Simulation summary

* a-InGaZnO4 (cooling rate 270 K/ps), O atom (bonded to 1 In, 1 Ga and 1 Zn; 3.62 Å from the defect) at an O vacancy holding two H (charge 0; as two H on metals; the missing O was bonded to 3 Zn; nearest metals Zn at 1.6 Å, Zn at 2.1 Å, Zn at 2.3 Å, Zn at 3.1 Å and In at 3.7 Å): HSE06 on r2SCAN geometries (remark: such values missed their lab check; a learned potential made the glass) ¹⁷O quadrupole coupling constant (C_Q) 3.66 MHz